First-principles data

Formula & Symmetry & Case & Theory & Result \\
\hline
InGaAlSb$_{3}$ & No. 44 & Ni on the Ga site & r2SCAN+rVV10 with HSE06 band edges & zero-phonon line energy E$_{ZPL}$ for capture of a hole by the defect with charge -2 0.74 eV; lattice reorganization energy λ (h⁺ capture, initial q = -2) 0.10 eV; mean phonon energy E$_{ph}$ for capture of a hole by the -2 charge state 17 meV; lower bound on the electron–phonon coupling strength (Huang–Rhys S) for hole capture at defect charge -2 6.0; classical barrier for nonradiative hole capture in charge state -2 0.98 eV; vertical emission energy for radiative hole capture by the -2 state 0.64 eV \\
Pt$_{2}$Ga$_{3}$(01-11) surface & No. 164 & terminated by Ga over Pt & DFT (r2SCAN) & surface energy per unit area 0.9 J m-2 \\
K2Te3 & Pnma & F on Te's site, site 4c at 0.24 0.25 0.79 & r2SCAN+rVV10 with HSE06 band edges & (0/-) defect level above the top of the valence band 0.57 eV; (0/-) defect level below the bottom of the conduction band 0.69 eV \\
Si$_{2}$(CN$_{2}$)N$_{2}$ & No. 41 & interstitial Mo atom & hybrid DFT (HSE06) & (3+/2+) defect level above the top of the valence band 0.47 eV; (3+/2+) defect level below the bottom of the conduction band 5.33 eV; (2+/+) defect level above the top of the valence band 1.39 eV; (2+/+) defect level below the bottom of the conduction band 4.40 eV; (+/0) defect level above the top of the valence band 2.17 eV; (+/0) defect level below the bottom of the conduction band 3.62 eV \\